Computed values

| Crystal | Space group | Functional | Result |
|---|---|---|---|
| Na2MoO6Se | P2_13 | HSE06 | calculated smallest valence-to-conduction band separation at the same k-point 5.11 eV; calculated Eg^SOC 5.07 eV |
| Mg2Fr2Po3 | C2/m | r2SCAN+rVV10 | avg. Bader vol. (Fr) 47.3 Å^3; avg. Bader vol. (Mg) 8.1 Å^3; avg. Bader vol. (Po) 63.7 Å^3 |
| calcium orthoborate | R-3c | r2SCAN shifted to the HSE06 gap | no(589 nm) 1.76; n (E ∥ c, λ = 589 nm) 1.66 |
| Au2CuMg4 | R-3m | r2SCAN | shear modulus 32.7 GPa; Young modulus 85.4 GPa; Poisson's ratio ν 0.31; ρ 7.14 g/cm^3; bulk modulus −V(∂P/∂V) 73.0 GPa; universal anisotropy factor AU 0.35 |
| Fe4ScGe6 | Fmm2 | r2SCAN | mean Bader charge on scandium atoms 1.61 e; mean Bader charge on iron atoms -0.20 e; mean Bader charge on germanium atoms -0.14 e |
| C11H15N5S | P-1 | r2SCAN+rVV10 | 11 component of the elastic stiffness tensor in Voigt notation 42.9 GPa; 12 component of the elastic stiffness tensor in Voigt notation 10.8 GPa; 13 component of the elastic stiffness tensor in Voigt notation 9.5 GPa; 22 component of the elastic stiffness tensor in Voigt notation 25.2 GPa; 23 component of the elastic stiffness tensor in Voigt notation 11.7 GPa; 33 component of the elastic stiffness tensor in Voigt notation 15.0 GPa |
| ZnAuMg2 | P2_1/m | r2SCAN | K0 65 GPa |
| IrRhNiO6 | P-31c | r2SCAN+U | net spin moment 0.2 Bohr magnetons per atom |